Crystal; Space group; System; Theory; Remark; Result
Al; Fm-3m; isolated 5.07 nm thick (111) slab, 22-layer slab at 300 K, current in the [1-21] direction; DFT-r2SCAN; not checked against measurements; "ballistic conductance per width 75.8 G₀/nm; ballistic conductance per cross-sectional area 1.16 ×10¹⁵ S/m²; ratio to the bulk's ballistic conductance per area 0.814; ratio to the bulk's conductivity (at the same constant relaxation time) 0.675"
gaseous CF3NO; -; name: trifluoronitrosomethane; r2SCAN-D4//ωB97X-D3(BJ); not checked against measurements; "vertical electron affinity 0.97 eV; anion vertical detachment energy 2.73 eV"
aqueous-phase reaction between HF and SiH3(GeH3) forming SiH3F and GeH4; -; un-ionized molecules at 1 M in pure water, without explicit solvation; ωB97M-V/C-PCM//B3LYP-D4; checked against only a few measurements; Gibbs energy of reaction at 25 °C -101.6 kJ/mol
low-density a-InGaZnO4 (ρ = 5.24 g/cm³); -; O atom (bonded to 3 In and 1 Ga at 1.93 to 2.33 Å), defect-free quenched configuration #5; r2SCAN with semicore states; "such values missed their lab check; a learned potential made the glass"; quadrupole coupling C_Q of ¹⁷O -2.29 MHz
freestanding ZrO2 membrane with (101) faces and 5 cation layers, derived from the tetragonal P42/nmc polymorph; -; indices referred to a 3.6 × 3.6 × 5.2 Å cell, in-plane lattice parameters optimized, as-cut areas used, clean surfaces; one-shot HSE06 on r2SCAN+rVV10 orbitals and geometries; "not checked against measurements; the k-mesh can miss a band edge"; electron affinity (from the bulk band edge, mean of both faces) 2.65 eV
one Y atom on free-standing pristine hexagonal bilayer SiO2; -; -; r2SCAN+rVV10; "not checked against measurements; the path didn't fully converge"; barrier to pass through the sheet from its deepest site 2.18 eV
surface-hydroxylated (0001) α-Al2O3 (areal density of bridging OH = 15.3 nm⁻²); -; intact adsorbed AlMe2Cl, surface concentration Γ = 0.73 nm⁻²; r2SCAN on r2SCAN+rVV10 geometries; -; shift of the vacuum level by the adsorbate (relative to the adsorbate-free surface) 1.13 eV
N adatom on the Si-terminated NiSi2(111) surface; -; most favorable site, 2.0 N atoms nm⁻²; r2SCAN+rVV10 on rescaled rev-vdW-DF2 geometries; the same calculation in rev-vdW-DF2 missed its lab check on pure metals; adsorption energy (N taken from gaseous NH3 minus 3/2 H2, negative if exothermic) 1.64 eV
bixbyite In2O3; Ia-3; interstitial Al, charge +3, no free-carrier scattering; HSE06 (partly with r2SCAN force constants) + T-matrix and Boltzmann transport; "the same calculation in r2SCAN missed its lab check on dopants that give free carriers; the defect's scattering is probably a little low"; "threshold defect concentration (lowering the lattice thermal conductivity at 300 K by 10%) 1.5e+19 cm⁻³; threshold defect concentration (lowering the lattice thermal conductivity at 300 K by 50%) 2.8e+20 cm⁻³"
chlorine-terminated m-HfO2(-111) with a Cl surface density of 9.2 nm⁻²; -; reaction Hf* + 4 Cl* + 3 HNMe2(g) → Hf vacancy + HfCl(NMe2)3(g) + 3 HCl(g) at a top Hf atom (originally bonded to 4 O and 3 Cl), in-plane supercell area: 1.31 nm2; rev-vdW-DF2//r2SCAN+rVV10; "r2SCAN+rVV10 missed its lab check on which materials etch; includes the strain of a crowded layer; may include a rearrangement of the surface"; overall reaction energy per atom removed 3.26 eV
cubic diamond (C); -; point defect O_C, charge state +2, free-carrier scattering neglected, defect concentration 1 × 10²⁰ cm⁻³; PBEsol (partly with r2SCAN force constants) + T-matrix and Boltzmann transport; "the same calculation in r2SCAN missed its lab check on dopants that give free carriers; from a small supercell, whose images affect the defect strongly"; "lattice thermal conductivity at 300 K (free paths limited by boundaries to 20 nm) 68.2 W/(m K); lattice thermal conductivity at 300 K (free paths limited by boundaries to 100 nm) 199 W/(m K); lattice thermal conductivity at 300 K (free paths limited by boundaries to 1000 nm) 413 W/(m K)"
amorphous In-Ga-Zn-O (In:Ga:Zn = 3:1:1); -; In atom (bonded to 6 O at 2.11 to 2.25 Å), defect-free quenched configuration #3; LAK on r2SCAN geometries; "such values missed their lab check, which had only other elements; a learned potential made the glass"; quadrupole coupling C_Q of ¹¹⁵In -84 MHz
a-SiO2 (4.1 Si-CH3/nm²); -; F atom (bonded to Si of the surface) of reacted F2 (split into F (on Si) and CH3F (with CH3 from the slab, with no bond to the surface)), surface concentration Γ = 0.69 nm⁻²; r2SCAN on r2SCAN+rVV10 geometries; "one small patch, and a learned potential made the glass; other products may be lower"; "Bader charge of F (ground state) -0.85 e; Bader charge of F (with the core hole, counting its charge) -0.02 e; adsorbate's gain of Bader electrons with the core hole (which overstates the charge transfer) 0.17"
ligand-exchange pathway from MoCl5 + SiH2I2 to MoCl4I + SiH2ClI in the gas phase; -; -; ωB97X-D3(BJ); -; "reaction entropy at 298 K and 1 bar 5.7 J/(mol K); zero-point contribution to the reaction enthalpy 0.1 kJ/mol"
interstitial H near the interface of amorphous HfO2 on amorphous Al2O3; -; 1.9 Å into the amorphous Al2O3 from interface 2, bonded to 1 O at charge +1, bonded to 2 Hf at charge -1, Fermi level at the VBM of amorphous HfO2, against H2 molecules; DFT-HSE06; "one site in one model; not checked against measurements"; formation energy (charge +1) -2.75 eV
two-atom system of uncharged Ba and Au in free space; -; zero of energy at infinitely separated atoms, lowest electronic state obtained; scalar-relativistic CCSD(T); not checked against measurements; "interaction energy (1.6 Å apart) 25.51 eV; interaction energy (1.8 Å apart) 10.21 eV; interaction energy (2 Å apart) 3.196 eV; interaction energy (2.2 Å apart) -0.086 eV; interaction energy (2.4 Å apart) -1.656 eV"
V_O with 2 added F near the a-HfO2/a-InGa3Zn2O8 interface; -; within non-crystalline HfO2, 2.0 Å from interface no. 1; DFT-r2SCAN; "one site in one model; includes a wider rearrangement of the stack; a lower structure may be missing; not checked against measurements"; "binding energy (positive if bound) relative to 2 separate atoms of interstitial F 4.0 Å into the amorphous HfO2 (Fermi level at the VBM of amorphous InGa3Zn2O8) -0.30 eV; binding energy (positive if bound) relative to 2 separate atoms of interstitial F 4.0 Å into the amorphous HfO2 (Fermi level at mid-gap of amorphous InGa3Zn2O8) 0.29 eV; binding energy (positive if bound) relative to 2 separate atoms of interstitial F 4.0 Å into the amorphous HfO2 (Fermi level at the CBM of amorphous InGa3Zn2O8) 0.29 eV"
adsorbate layer of (CH3)3CN on Al3Ta(110) with Al termination; -; periodic surface cell of 1.86 square nanometres; RPBE//rev-vdW-DF2; "not checked against measurements; lies above a mixture of thinner and denser layers in rev-vdW-DF2"; mean formation energy per adsorbate (3.8 per nm², against CH4(g), NH3(g) and H2(g)) 4.28 eV
wurtzite-structure AlN containing 8.33 at.% calcium and 8.33 at.% tin relative to total cations; -; cell and ions relaxed to zero stress, one Al40Ca4Sn4N48 SQS cell, single ferroelectric domain; DFT-r2SCAN; not checked against measurements; "elastic constant C11 337 GPa; elastic constant C12 128 GPa; elastic constant C13 108 GPa; elastic constant C33 315 GPa; elastic constant C44 100 GPa"
monoclinic (P21/c) HfO2:Zr, 50% cation substitution, dopants in successive adjacent cation planes perpendicular to the polar phase's c direction; -; Hf16Zr16O64 supercell, zero stress; DFT (LDA); -; "shortest edge of the pseudocubic cell 5.066 Å; middle edge of the pseudocubic cell 5.162 Å; longest edge of the pseudocubic cell 5.227 Å"
gaseous tetraethoxygermane (Ge(OEt)4); -; "O atom (bonded to C and Ge; one of 4 alike), free gas-phase molecule"; r2SCAN on r2SCAN+rVV10 geometries; -; "Bader charge of O (ground state) -1.20 e; Bader charge of O (with the core hole, counting its charge) -0.69 e"
Si–O bond cleavage in Si(OH)3-OH by HF with H3O⁺ in aqueous solution; -; extra explicit H2O: 3, etchant: 1 mol/L, preassociated, mechanism: associative; ωB97M-V/C-PCM//B3LYP-D4; this method missed its lab check; "Gibbs energy of the reactant complex relative to the separated reactants (25 °C) 24.9 kJ/mol; Gibbs energy of the first transition state relative to the separated reactants (Si-F forms and 3 H transfers, 25 °C) 66.6 kJ/mol; Gibbs energy of the intermediate relative to the separated reactants (adduct, 25 °C) 15.7 kJ/mol; Gibbs energy of the second transition state relative to the separated reactants (Si-O breaks, 25 °C) 19.2 kJ/mol; Gibbs energy of the product complex relative to the separated reactants (25 °C) -7.0 kJ/mol"
gas-phase reaction SiH3(OtBu) → SiH2(OtBu) + H; -; -; ωB97M(2)//PBE0-D3(BJ); -; bond dissociation enthalpy at 298 K 387.5 kJ/mol
SF6/rutile SnO2(110), hydroxylated (terminal OH: 4.7 nm⁻², bridging OH: 4.7 nm⁻²); -; molecular adsorbate, areal density 0.78 nm⁻²; r2SCAN+rVV10; -; "net Bader charge on the adsorbate -0.02 e; vacuum level shift on adsorption 0.00 eV"
O vacancy with added 2 H near the interface of amorphous SiO2 on amorphous InGaZnO4 (model 2); -; within non-crystalline InGaZnO4, 0.5 Å from interface no. 1; HISS; "one site in one model; the glass itself may hold the carrier; includes a wider rearrangement of the stack; the same calculation in HSE06 missed its lab check"; transition level above valence band of amorphous InGaZnO4 (+2/0) 3.48 eV
aqueous cleavage of the Si-H bond of Si(SiH3)(CH3)(OH)-H (a cluster model of silicon with carbon) by water; -; in neat water with 3 additional explicit waters, associative route; ωB97M-V/C-PCM//B3LYP-D4; this method missed its lab check; "Gibbs energy of the reactant complex relative to the separated reactants (25 °C) 14.7 kJ/mol; Gibbs energy of the intermediate relative to the separated reactants (adduct, 25 °C) 116.0 kJ/mol; Gibbs energy of the second transition state relative to the separated reactants (Si-H breaks and 2 H transfers, 25 °C) 132.6 kJ/mol; Gibbs energy of the product complex relative to the separated reactants (25 °C) -72.6 kJ/mol"
bare TiO2 anatase (101) surface; -; "surface Ti atom (bonded to 5 O, and to O of the adsorbate; 0.7 Å below the adsorbate-free surface's top heavy atom; one of 2 alike) beside reacted hexafluoroacetylacetone (enol) (split into C5HF6O2 (on Ti) and H (on O)), surface concentration Γ = 0.86 nm⁻²"; PBEsol ΔSCF on r2SCAN+rVV10 geometries; "its lab check passed, but had no case like this; other products may be lower; less sure, as electrons probably drifted into a level that the hole pulls down; less sure for a transition metal in a compound"; core-level Ti 2p3/2 binding-energy shift (relative to the substrate's own line) -0.04 eV
lutetium and niobium co-doped ZrO2, antipolar orthorhombic phase (Pbca), at 6.25% and 6.25% of cation sites, respectively; -; zero external stress, random alloy modelled by one Zr28Lu2Nb2O64 SQS; r2SCAN+rVV10; not checked against measurements; energy relative to the polar Pca21 phase -13.1 meV per formula unit
a-InGaZnO (In:Ga:Zn = 4:2:3) with one O atom replaced by F; -; oxygen position formerly bound to four indium atoms at 2.09, 2.19, 2.24 and 2.28 Å, Fermi level at the bottom of the conduction band, relative to half a molecule each of F2 and O2; DD-PBE0; "a learned potential made the glass; not checked against measurements; one site in one model"; "formation energy (charge +1) -1.17 eV; formation energy (charge -1) -0.45 eV"
gaseous CuFCl⁺; -; cation of: chlorofluorocopper; ωB97M-V//ωB97X-D3(BJ); a ground state's spin is unsure; ground-state spin multiplicity 3
Al1 N1; P63mc; wurtzite phase, (10-10) biaxial tension, equal in-plane strains, zero stress normal to the plane; DFT-r2SCAN; -; "volume change (at 12% biaxial strain) 18.2 %; volume change (at 14% biaxial strain) 21.4 %; volume change (at 16% biaxial strain) 24.2 %; volume change (at 18% biaxial strain) 26.7 %; volume change (at 20% biaxial strain) 26.8 %"
reaction Mo(CH2CHCH2)Cp(CO)2* → Mo(CH2CHCH2)(CO)2* + (Cp)* on Mo(321); -; -; RPBE//rev-vdW-DF2; this method puts whole depositions too far uphill; reaction energy (each species adsorbed separately) -2.06 eV